rhombohedral Ti4VMo3C4 (R3m, No. 160) by HSE06 hybrid DFT → electronic DOS in a window of about ±0.4 eV centered on the Fermi energy 0.543 states/eV per atom
tetragonal Ca3Mg2Al (P4/mmm, No. 123) by r²SCAN+SOC → electronic DOS in a window of about ±0.4 eV centered on the Fermi energy 0.647 states/eV per atom
tetragonal NiPdO2 (I4122, No. 98) by DFT-LDA → electronic DOS in a window of about ±0.4 eV centered on the Fermi energy 0.478 states/eV per atom
SnGe4 (C2/m) by r2SCAN meta-GGA → electronic DOS in a window of about ±0.4 eV centered on the Fermi energy 0.037 states/eV per atom, ω_max(Γ) of the simulation cell 282.0 cm-1